First-principles data

Task: estimate the TASK result for C on Si's site near the interface of nitrided SiO2 on the polar faces of 4H-SiC (d = 0.7 Å into 4H-SiC, interface 1, 4H-SiC (0001) (Si face)/nitrided SiO2) (remark: one site in one model; the same calculation in HSE06 missed its lab check).
Answer: transition level above valence band of 4H-SiC (+1/0) 0.04 eV and transition level above valence band of 4H-SiC (0/-2) 2.54 eV